crystal & space group & theory & largest spin moment on one atom [μB] \\
\hline
YFe2O4 & C2/m, no. 12 & mBEEF & 3.810 \\